Formula, Space group, System, Method, Computed largest Eg near the Fermi energy [eV], Computed energy gap between occupied and unoccupied states [eV]
tetragonal AuSr8P5, I-4, "As_P (site 2 of 2), substituted fraction x = 1/10", HSE06, 1.626, 1.626